Calculated properties

formula  symmetry  system  functional  remark  result
Cd$_4$Al$_6$O$_{12}$Te  I$\bar{4}$3m, No. 217  Si$_\text{Al}$, 1 out of 12  GGA-PBEsol  doubtful  substitution energy E$_{sub}$ 1.04 eV
Sc5RuAl4  P4/mmm  (110) surface, 7.0 Å film  r²SCAN  -  mean distance to the closest neighbouring atom 2.851 angstrom; film thickness (nucleus to nucleus) 5.053 angstrom; smallest interatomic separation 2.645 angstrom
Ba$_3$Ag$_2$Sn$_2$  C2/m, No. 12  -  DFT-LDA  -  enthalpy of formation -0.54 eV per atom
In$_2$Ga$_3$P$_4$Sb  P1, No. 1  Va$_\text{In}^{0}$ (site 1 of 2), periodic cell with 30 atoms  r²SCAN  -  largest local magnetic moment (spin contribution) 0.485 Bohr magnetons
ScTl$_5$S$_4$  C2/m, No. 12  -  r²SCAN+rVV10  -  cell volume per atom 27.0 Å3/atom
Mg4Hf4Cu3AgZn4  P-43m  -  r²SCAN  -  mixing energy relative to MgHfCuZn and MgHfAgZn in the F$\bar{4}$3m structure 1.043 meV per atom
Ti$_4$VIr$_3$  I4/mmm, No. 139  (100)-oriented surface, 4.3 Å thin film  r²SCAN+SOC  doubtful  work function Φ 4.39 eV
Hf$_2$FeIr  Fm$\bar{3}$m, No. 225  Co$_\text{Fe}$, 1 out of 8  PET-OMat-S (machine-learned potential)  -  substitution energy E$_{sub}$ -0.11 eV